Task: estimate the r2SCAN+SOC result for Ge2Si3C3 in P3m1, #156 (+4.5% shear strain between [11-20] and [1-100]).
Answer: D(E) averaged from about 0.2 eV below to about 0.2 eV above EF 0.217 states/eV per atom, energy difference ΔE with respect to the unstrained lattice 9.349 meV per atom and shear stress component 5.141 GPa

Q: What does DFT-r2SCAN give for ZnS in P3m1, #156 (+1% biaxial strain in the (11-20) plane)?
A: The cell length a is 3.832 angstrom, the unit-cell edge length c is 31.44 angstrom, the density is 4.083 g/cm^3, the mean nearest-neighbor separation is 2.340 angstrom, the shortest S–neighbor distance in the first coordination shell is 2.339 angstrom and the longest S–neighbour distance in the first coordination sphere is 2.351 angstrom.
Experiment gives unstrained ZnS (wurtzite, P63mc) a density of 4 g/cm³.